DFT results

At the PBEsol on HSE06 geometries level, a Zn_C center in cubic diamond (C) (+1 charge state, S = 3/2, nearly tetrahedral (Td) symmetry) shows a net spin on all the C atoms of 2.67 electrons and a net spin on all the Zn atoms of 0.33 electrons.